surface reaction HCOOH* + F* ⟶ HCOO* + HF* on the Mo(110) slab; r2SCAN+rVV10//rev-vdW-DF2 (remark: the same calculation in rev-vdW-DF2 missed its lab check; the top lies below the separated reactants or products); activation barrier from the separately adsorbed reactants: 0.43 eV
surface reaction CH$_{3}$C* + O* ⟶ CH$_{2}$C* + OH* on the Ru(10$\bar{1}$5) slab; RPBE//rev-vdW-DF2; activation barrier from the separately adsorbed reactants: 1.23 eV